{"compound": "TiGe3O8", "space_group": "P3m1", "method": "LDA", "remark": "doubtful: it includes the strain energy of another functional's geometry", "energy of mixing from TiO2 and GeO2 in the P63/mmc structure [meV/atom]": -39.15}